{"formula": "amorphous oxide of In and Ga in the atomic ratio 2:1", "case": "In atom (bonded to 7 O; to 6 O without the defect; 3.81 Å from the defect) at interstitial H (charge +1; as a hydroxyl; nearest metals Ga at 2.5 Å, In at 2.7 Å, In at 2.8 Å, Ga at 3.1 Å and In at 3.1 Å)", "xc": "HSE06 on r2SCAN geometries", "remark": "such values missed their lab check, which had only other elements; a learned potential made the glass; includes a lasting rearrangement of the glass", "C_Q(¹¹⁵In) [MHz]": 155}
{"formula": "Ge(111) with one Br on each top Ge atom", "case": "etch step F2(g) → 2 F (together on the site's own Ge), with the surface's Ge-Ge (the named bond) and Ge-Ge (the named bond) parted, which frees GeBr2F2 (the first reaction of F2 near the Ge-Ge back bond of (*Ge)2GeBr2; once the site has reacted with 1 Br2), periodic surface cell, 1.25 nm² in area", "xc": "r2SCAN+rVV10", "remark": "not checked against measurements; an adsorbed atom starts beneath the surface; includes the strain of a crowded layer", "energy change from the separated reactants to the product [eV]": -8.36}